Computed values

compound	space group	method	mean atomic volume [Å3/atom]
orthorhombic Ca-Pt-Au-Al compound Ca$_2$Pt$_3$Au$_3$Al$_4$	Cmmm, #65	DFT-PBEsol	18.2